Within r2SCAN meta-GGA, CaPtZn$_{3}$ (Cmcm) is found to have a width of hyperbolic range of 0.00 eV and a mean interband ε2 from 800 to 2500 nm of 53.
Cu$_{3}$PS$_{4}$ (I$\bar{4}$2m) was studied in r2SCAN meta-GGA, where its mean Bader charge (Cu) equals 0.56 e, its mean Bader charge (P) equals 1.22 e and its mean Bader charge (S) equals -0.72 e.